Computed values

Compound & System & Functional & Remark & Result \\
\hline
amorphous ternary oxide containing indium and zinc in a mole ratio of 1 to 2 & O atom (bonded to 2 In and 1 Zn; to 3 In and 1 Zn without the defect; 2.12 Å from the defect) at an O vacancy (charge +2; the missing O was bonded to 3 In and 2 Zn; nearest metals Zn at 2.2 Å, In at 2.4 Å, In at 2.4 Å, Zn at 2.4 Å and In at 2.6 Å) & DFT (r2SCAN) & such values missed their lab check; a learned potential made the glass & ¹⁷O QCC (C_Q) 4.43 MHz; η (EFG) 0.59 \\
amorphous ternary oxide containing indium and gallium in a mole ratio of 1 to 5 & O atom (bonded to 1 In and 2 Ga; to 2 In and 2 Ga without the defect; 2.98 Å from the defect) at an O vacancy (charge +2; the missing O was bonded to 2 In and 2 Ga; nearest metals Ga at 2.0 Å, In at 2.4 Å, In at 3.0 Å, Ga at 3.1 Å and In at 3.3 Å) & HSE06 on r2SCAN geometries & such values missed their lab check; a learned potential made the glass; includes a lasting rearrangement of the glass & ¹⁷O QCC (C_Q) 5.44 MHz \\